Calculated properties

Ga₃PO₇ (space group R3m, No. 160), V_Ga× center, 33 atoms per supercell, pure elements as reference; GGA-PBE; energy of formation: 9.52 eV
RbBF₄ (space group Cmcm, No. 63), V_Rb× center, 36 atoms per supercell, pure elements as reference; r²SCAN (remark: doubtful: it includes the strain energy of another functional's geometry); energy of formation: 8.34 eV
Ce2LaO3 (space group P-3m1), neutral La interstitial, 24-atom cell, from the pure elements; MACE-MPA-0 (machine-learned potential); energy of formation: 6.98 eV
Ti₂VCN₂ (space group P3m1, No. 156), v_N× center (next to 6 Ti), 24 atoms per supercell, pure elements as reference; GGA-PBE (remark: doubtful: it includes the strain energy of another functional's geometry); energy of formation: 2.53 eV